Computed values

According to DFT-r2SCAN, Hf4CNS2 (P-3m1) has an absorption cross section per unit volume of a small sphere in water from 400 to 700 nm of 21 μm²/μm³ and an absorption cross section per unit volume of a small sphere in water from 700 to 1350 nm of 5.5 μm²/μm³. According to DFT-r2SCAN, TiAu4Al (C2/m) has a 3d-projected local density of states at the Fermi level per eV per titanium atom of 1.01, a 5d-projected local density of states at the Fermi level per eV per gold atom of 0.046 and a 3p-projected local density of states at the Fermi level per eV per aluminum atom of 0.10. According to r2SCAN+U, CaBiCr2O6 (Pmn2_1) has a K/μ of 2.16, a compressional wave velocity of 6.75 km/s, a shear wave velocity of 3.61 km/s, a Debye-averaged speed of sound of 4.03 km/s, a T_Debye of 538 K and a κph,min of 1.6 W/m·K. At the r2SCAN+rVV10 shifted to the HSE06 gap level, KZnAs (P-6m2) shows a refractive index for 589 nm light polarised normal to the c axis of 3.42 and a c-axis refractive index at 589 nm of 2.29. According to r2SCAN+rVV10, La5Si2P2 (Cmce) has a magnetization M of 0.1 μB per atom. At the DFT-r2SCAN level, Fr2BaNb2O7 (C2/m) shows an average Fr Bader charge of 0.86 e, an average Ba Bader charge of 1.59 e, an average Nb Bader charge of 2.81 e and an average O Bader charge of -1.28 e. According to DFT-r2SCAN, Na2MgRh2O6 (C2/m) has an average Na Bader charge of 0.88 e, an average Mg Bader charge of 1.75 e, an average Rh Bader charge of 1.56 e and an average O Bader charge of -1.10 e. At the DFT-r2SCAN level, Na2CrO4·4H2O (P21/c) shows an E above hull of 0.0 meV atom⁻¹, an E_coh per atom of 3.90 eV/atom and a crystal density of 1.96 g cm⁻³. As measured, it has a density of 1.9 g/cm³ (monoclinic). According to DFT-r2SCAN, SrLa2Ir (R-3m) has an optical reflectivity R at 450 nm of 29 %, an optical reflectivity R at 550 nm of 39 %, an optical reflectivity R at 633 nm of 59 % and an optical reflectivity R at 650 nm of 61 %. According to r2SCAN+rVV10 shifted to the HSE06 gap, Y2Cl3 (C2/m) has a long-wavelength index of refraction of 2.71, a high-frequency dielectric constant of 7.34, a n(589 nm) of 2.23, an optical birefringence (λ → ∞) of 0.191, a birefringence at 589 nm of 0.868 and a threshold energy for direct absorption of 1 per micrometer of 1.34 eV. According to DFT-r2SCAN, LaTaO4 (P2/c) has a C44 of 67.8 GPa, a C55 of 65.8 GPa, a C66 of 60.0 GPa, a C15 of 17.0 GPa, a C25 of -12.1 GPa and a C35 of 11.1 GPa. At the r2SCAN+U level, BaMnAsO6 (P312) shows a DOS at EF of 0.14 per eV per atom. At the DFT-r2SCAN level, Sr2MgO2Cl2 (I4/mmm) shows an E above hull of 32 meV atom⁻¹, an E_coh per atom of 4.86 eV/atom and a crystal density of 3.99 g cm⁻³. According to DFT-r2SCAN, Cs2Ti(IO3)6 (R-3) has a nearest-neighbour I–O distance of 1.80 angstrom, a nearest-neighbour Ti–O distance of 1.95 angstrom and a nearest-neighbour Cs–O distance of 3.11 angstrom. According to r2SCAN+rVV10, CsLiCl2 (C2/c) has an effective mass of electrons along the crystallographic b axis of 0.40 m₀, a conduction-band effective mass 20° off the bc-plane normal of 0.45 m₀ and an electron m* at 14° relative to [10−1] of 0.49 m₀. At the DFT-r2SCAN level, LaSc2Ir2 (I4/mmm) (remark: elastically unstable) shows a C11 of 143 GPa, a C12 of 85.2 GPa, a C13 of 91.2 GPa, a C33 of 186 GPa, a C44 of -8.3 GPa and a C66 of 44.2 GPa. According to DFT-r2SCAN, Ba3Zn8Al3 (Immm) has a DOS at EF of 0.46 per eV per atom. According to r2SCAN+rVV10, NiTe (R-3m) has a resistivity–mean free path product along the worst axis of 15.0 ×10⁻¹⁶ Ω m². According to DFT-HSE06, NaClF2 (R-3m) has a computed smallest direct gap of 4.28 eV and a computed band gap including spin-orbit coupling of 4.16 eV. At the DFT-HSE06 level, Li3FeRhO5 (P-1) shows a magnitude of the largest Fe magnetic moment within atomic spheres of 3.98 μ_B, a magnitude of the largest Rh magnetic moment within atomic spheres of 0.56 μ_B and a magnitude of the largest O magnetic moment within atomic spheres of 0.20 μ_B. According to DFT-r2SCAN, ZrPdGa (P6_3/mmc) has a V/N of 17 Å3/atom. At the DFT-r2SCAN level, Nb5CrRu4 (P4/mmm) shows an EFG Vzz (Cr) of 2.87 ×10²¹ V/m², a Cr quadrupolar asymmetry parameter ηQ of 0.00, a modulus of the chromium nuclear quadrupole coupling e²Qq/h of 10.4 MHz and a highest NQR transition frequency for Cr of 5.21 MHz. At the DFT-r2SCAN level, YbPd2Si (Pnma) shows an ytterbium 5d occupation number per atom of 1.9, an occupied Yb 5d band center relative to the Fermi level of -3.47 eV, an ytterbium 4f occupation number per atom of 13.6, an occupied Yb 4f band center relative to the Fermi level of -0.71 eV, a palladium 4d occupation number per atom of 9.3 and an occupied Pd 4d band center relative to the Fermi level of -3.51 eV. According to DFT-r2SCAN, ScZr5Cu6 (Immm) has a nearest-neighbour Sc–Cu distance of 2.69 angstrom and a nearest-neighbour Zr–Cu distance of 2.75 angstrom.